hexagonal Zr3AsTe3 [P6_3/m]; DFT (r2SCAN); shear modulus G 33 GPa; modulus of elasticity in tension 80 GPa
cubic Ge7Si [P-43m]; DFT (r2SCAN); shear modulus G 57 GPa; modulus of elasticity in tension 137 GPa
hexagonal Ho4Tl5 [P6_3/mcm]; DFT (r2SCAN); shear modulus G 25 GPa; modulus of elasticity in tension 66 GPa
Y16Bi15CrO48 [P1]; DFT (r2SCAN); shear modulus G 36 GPa; modulus of elasticity in tension 87 GPa
cubic Ta3Al2C [P4_132]; DFT (r2SCAN); shear modulus G 134 GPa; modulus of elasticity in tension 334 GPa
tetragonal ThNiSi [I4_1md]; DFT (r2SCAN); shear modulus G 42 GPa; modulus of elasticity in tension 113 GPa
hexagonal SrCu [P6_3/mmc]; r²SCAN+rVV10; shear modulus G 11 GPa; modulus of elasticity in tension 29 GPa
NbV15P64 [C2]; DFT (r2SCAN); shear modulus G 60 GPa; modulus of elasticity in tension 146 GPa
orthorhombic K2AgTaTe4 [Fddd]; r²SCAN+rVV10; shear modulus G 6 GPa; modulus of elasticity in tension 15 GPa
orthorhombic Tb2NiGa [Amm2]; DFT (r2SCAN); shear modulus G 21 GPa; modulus of elasticity in tension 56 GPa
orthorhombic NiRh2Te2 [Ibam]; DFT (r2SCAN); shear modulus G 57 GPa; modulus of elasticity in tension 151 GPa
cubic BiPdS [P2_13]; DFT (r2SCAN); shear modulus G 33 GPa; modulus of elasticity in tension 88 GPa
InAl2N3 [Cmc21]; DFT (r2SCAN); shear modulus G 104 GPa; modulus of elasticity in tension 262 GPa
Sr3SiO5 [I4/mcm]; DFT (r2SCAN); shear modulus G 57 GPa; modulus of elasticity in tension 142 GPa
monoclinic GePN3 [P2_1]; DFT (r2SCAN); shear modulus G 95 GPa; modulus of elasticity in tension 225 GPa
triclinic Hf8Zr7TcO32 [P1]; DFT (r2SCAN); shear modulus G 102 GPa; modulus of elasticity in tension 258 GPa
Cu23Ag17 [P1]; DFT (r2SCAN); shear modulus G 26 GPa; modulus of elasticity in tension 73 GPa
trigonal ZrCu2P2 [P-3m1]; DFT (PBEsol); shear modulus G 62 GPa; modulus of elasticity in tension 163 GPa
Y12Ni6Sb [Im-3]; DFT (r2SCAN); shear modulus G 28 GPa; modulus of elasticity in tension 72 GPa
monoclinic Ho2HgO4 [C2/m]; DFT (r2SCAN); shear modulus G 55 GPa; modulus of elasticity in tension 144 GPa
tetragonal NaSc3Te4 [I4/mmm]; r²SCAN+rVV10; shear modulus G 35 GPa; modulus of elasticity in tension 88 GPa
monoclinic Mg8FeIn7F40 [C2]; DFT (r2SCAN); shear modulus G 38 GPa; modulus of elasticity in tension 100 GPa
Pd3S2 [R32]; r²SCAN+rVV10; shear modulus G 34 GPa; modulus of elasticity in tension 94 GPa
monoclinic Ge(TeO3)2 [P2_1/c]; DFT (r2SCAN); shear modulus G 25 GPa; modulus of elasticity in tension 62 GPa